hexagonal CoSnTh [P-62m] by DFT-PBEsol → mean density of states in a window of roughly ±0.4 eV centred on EF 0.536 states/eV per atom